Simulation summary

r2SCAN+rVV10 predicts that BiMgCa (I4/mmm, tetragonal) has an average QTAIM atomic volume of Ca of 15.7 Å³, an average QTAIM atomic volume of Mg of 14.1 Å³ and an average QTAIM atomic volume of Bi of 53.8 Å³.